DFT results

SevenNet-l3i5+D3(BJ) (machine-learned potential) run on GaAlB2N4 in Amm2 finished: formation enthalpy = -0.9 eV per atom
MACE-MPA-0+D3(BJ) (machine-learned potential) run on NaBiHfTiO6 in No. 216 finished: formation enthalpy = -2.7 eV per atom
MS2 run on Sc2TaSbN4 in No. 187 (remark: doubtful: it includes the strain energy of another functional's geometry) finished: formation enthalpy = -1.1 eV per atom
rev-vdW-DF2 run on CuCdSnO3 in No. 99 finished: formation enthalpy = -0.9 eV per atom
GGA-PBE run on Fe2OS in No. 12 (remark: doubtful: it includes the strain energy of another functional's geometry) finished: formation enthalpy = -0.5 eV per atom
optB88-vdW run on HfSSe in P2/m finished: formation enthalpy = -1.6 eV per atom
SCAN run on TiSiO4 in No. 216 finished: formation enthalpy = -3.2 eV per atom
PBE+U run on Eu2Zn3Si in Pmc21 finished: formation enthalpy = -0.3 eV per atom